Simulation summary

- monoclinic Rb4Hg2O (space group C2/m, no. 12): LDA (remark: doubtful: it includes the strain energy of another functional's geometry) formation energy from the elements -0.6 eV/atom
- tetragonal MgMnGe (space group P4/nmm, no. 129): MACE-MPA-0 (machine-learned potential) formation energy from the elements -0.2 eV/atom
- rhombohedral AgAl7 (space group R-3m, no. 166): HSE06 (remark: doubtful: it includes the strain energy of another functional's geometry) formation energy from the elements 0.0 eV/atom
- AgCd2GaSe4 (space group Cm): PBEsol formation energy from the elements -0.4 eV/atom
- tetragonal AgGaO2 (silver gallium oxide) (space group I-42d, no. 122): LDA (remark: doubtful: it includes the strain energy of another functional's geometry) formation energy from the elements -1.3 eV/atom
- monoclinic Fe8Al2Si (space group C2/m, no. 12): PET-OMat-S (machine-learned potential) formation energy from the elements -0.2 eV/atom
- SrSbO2Cl (space group P21/m): SCAN+rVV10 (remark: doubtful: it includes the strain energy of another functional's geometry) formation energy from the elements -2.3 eV/atom
- BaMgBiH (space group P4/nmm): MACE-MPA-0 (machine-learned potential) formation energy from the elements -0.6 eV/atom